Computed values

When the (010) surface of EuCl2 (space group Pnma) (8.8 Å film) is calculated with PBEsol+SOC, the magnetic moment per atom is 2.3 μB/atom.
We ran r2SCAN on a neutral B interstitial in YB2C2 (space group P4/mbm) (40-atom cell) and found that its density of states within about 0.4 eV of the Fermi energy is 0.141 states/eV per atom.
When Vac_{Hf}^{×} in HfTiSi2O8 (space group #21) (vs. pure elements, 48 atoms/cell) is calculated with MS0 (remark: doubtful: it includes the strain energy of another functional's geometry), the ΔEf is 15.1 eV.
When Va_{Cu}^{×} in NbVCu2Ge4 (space group #99) (calculated in a cell of 32 atoms) is calculated with HISS, the density of states within about 0.4 eV of the Fermi energy is 0.203 states/eV per atom.